cubic TiTaNb$_{2}$ (#216)
functional: r2SCAN
volume: 17.9 Å³/atom